{"compound": "orthorhombic Rb2CuBr3Cl", "space_group": "Amm2, No. 38", "method": "HSE06 hybrid DFT", "remark": "not the ground state", "cell volume per atom [Å^3/atom]": 37.8}
{"compound": "orthorhombic CdPt2In", "space_group": "Pmm2, No. 25", "method": "PET-OMat-S (machine-learned potential)", "cell volume per atom [Å^3/atom]": 17.9}
{"compound": "1T-HfSe2", "space_group": "P-3m1", "system": "+1% uniaxial strain along [0001]", "method": "SCAN+rVV10", "cell volume per atom [Å^3/atom]": 25.2}
{"compound": "orthorhombic CuBiZrS4", "space_group": "Imma, No. 74", "method": "HSE06 hybrid DFT", "cell volume per atom [Å^3/atom]": 22.6}
{"compound": "tetragonal ScAu2Sb", "space_group": "P4/mmm, No. 123", "method": "r2SCAN meta-GGA", "cell volume per atom [Å^3/atom]": 19.9}
{"compound": "YNi4In", "space_group": "F-43m", "method": "PET-OMat-S (machine-learned potential)", "cell volume per atom [Å^3/atom]": 14.5}
{"compound": "tetragonal KAgC2", "space_group": "P4/mmm, No. 123", "system": "(110) in-plane biaxial strain of -1.5%", "method": "rMS-RPBEl", "cell volume per atom [Å^3/atom]": 25.9}
{"compound": "tetragonal CuAgZnSiSe4", "space_group": "I-4, No. 82", "method": "sX-LDA", "cell volume per atom [Å^3/atom]": 22.3}